- Nb2V (space group I4/mmm), partner: MgO(001), face: (0 0 1): a learned potential, on a structure that it relaxed and DFT didn't interfacial adhesion work W_adh with MgO(001) (relaxed and evaluated with an ML potential, without DFT relaxation) 0.45 J m-2, MLIP wetting ratio with MgO(001) (MLIP-relaxed structure, no DFT relaxation) 0.090, interfacial energy with MgO(001) from a machine-learning potential (structure relaxed with the potential, not DFT) 3.33 J m-2